## ScAu2 (I4/mmm), (110) surface, sites: 1
RPA, on RPBE's structures results
adsorption energy ΔE_ads of H at the random-phase approximation (RPA) level: -0.14 eV

## delta-gallium selenide (No. 186), selenium-site antimony
r2SCAN+rVV10, against HSE06's band edges results
acceptor transition level relative to the valence band maximum: 0.16 eV
deepest defect energy level (above the VBM or below the CBM, whichever is closer): 0.16 eV

## DyCrSe3 (No. 62)
r2SCAN+rVV10 results
bulk modulus B: 72 GPa

## HgCdO2 (C2/m)
DFT-HSE06 results
calculated bandgap: 1.96 eV

## Ba5Tl2I2 (No. 64), (401) facet
r2SCAN+rVV10 results
surface energy σ: 0.42 J m⁻²

## ZrTi2Ga5 (No. 139)
DFT-r2SCAN results
magnetization M: 0.00 μB/atom

## BaNd2ZnO5 (No. 140)
DFT-HSE06 results
remark: 4f levels left out
calculated min. direct gap: 4.73 eV

## UPt3 (No. 221)
DFT-r2SCAN results
shear modulus μ: 60 GPa
Young's modulus E: 164 GPa

## KAsS2 (Cc)
DFT-r2SCAN results
volume per atom: 29.6 Å^3/atom

## monoclinic Gd2O3 (C2/m)
r2SCAN, with faces that a learned potential relaxed and DFT didn't results
E_f (5 nm NP, from slabs relaxed by MLIP, not DFT): -3.559 eV/atom

## TiTaMo (No. 107)
DFT-r2SCAN results
E_form: -0.07 eV/atom

## L12 MnZn3 (No. 221)
DFT-r2SCAN results
E_form: -0.10 eV/atom